Computed values

We ran rev-vdW-DF2 on B in place of one Si atom in the top plane of the Si-terminated NbSi2(10-12) surface (B relaxes off the site) and found that its height of B above the clean surface's top atoms is -0.83 Å, its displacement of B from the lattice site is 0.88 Å, its distance from B to the nearest Si is 2.07 Å, its distance from B to the nearest Nb is 2.34 Å, its Bader charge of B is -1.17 e and its largest displacement of a host atom is 0.12 Å.
We ran rev-vdW-DF2 on one boron atom replacing a host atom in the outermost atomic plane of the stepped (211) face of rhodium (B does not stay on-site when relaxed) and found that its height of B above the clean surface's top atoms is -0.88 Å, its displacement of B from the lattice site is 1.11 Å, its distance from B to the nearest Rh is 2.05 Å, its Bader charge of B is 0.26 e and its largest displacement of a host atom is 0.12 Å.
When the transition state for diffusion of B into the Al-terminated θ-CuAl2(001) surface (boron coverage 1.4 nm⁻², connecting the most favorable sites at most 2.15 Å and 2.15–4.3 Å beneath the surface) is calculated with rev-vdW-DF2, the height of B above the clean surface's top atoms is -1.83 Å, the distance from B to the nearest Al is 2.11 Å, the distance from B to the nearest Cu is 2.30 Å and the Bader charge of B is -2.14 e.
We ran rev-vdW-DF2 on Ru(10-11) with one Ru atom 2.3 Å below the surface replaced by B (remark: a host atom moved far off its site) and found that its height of B above the clean surface's top atoms is -3.05 Å, its displacement of B from the lattice site is 0.78 Å, its distance from B to the nearest Ru is 2.06 Å, its Bader charge of B is 0.06 e and its largest displacement of a host atom is 1.31 Å.
When substitutional B at the Mo site 3.1 Å below the Si-terminated (112) surface of tetragonal MoSi2 (B does not stay on-site when relaxed) is calculated with rev-vdW-DF2 (remark: a host atom moved far off its site; metastable, as the impurity lies lower away from the site), the height of B above the clean surface's top atoms is -3.75 Å, the displacement of B from the lattice site is 0.86 Å, the distance from B to the nearest Si is 2.01 Å, the distance from B to the nearest Mo is 2.43 Å, the Bader charge of B is -1.22 e and the largest displacement of a host atom is 1.35 Å.
When substitutional B at a lattice site 0.7 Å below the stepped Ir(211) surface (B does not stay on-site when relaxed) is calculated with rev-vdW-DF2, the height of B above the clean surface's top atoms is -1.52 Å, the displacement of B from the lattice site is 1.09 Å, the distance from B to the nearest Ir is 2.08 Å, the Bader charge of B is 0.34 e and the largest displacement of a host atom is 0.11 Å.
When atomic B on the Si-terminated C54-TiSi2(111) surface (axes a < b < c, 1.5 B atoms/nm², most stable site) is calculated with rev-vdW-DF2 (remark: the clean surface is partly reconstructed), the height of B above the clean surface's top atoms is 0.20 Å, the distance from B to the nearest Si is 1.95 Å, the distance from B to the nearest Ti is 2.25 Å and the Bader charge of B is -1.85 e.
We ran rev-vdW-DF2 on Mo(110) with one Mo atom 4.4 Å below the surface replaced by B and found that its height of B above the clean surface's top atoms is -4.86 Å, its displacement of B from the lattice site is 0.62 Å, its distance from B to the nearest Mo is 2.37 Å, its Bader charge of B is -0.66 e and its largest displacement of a host atom is 0.09 Å.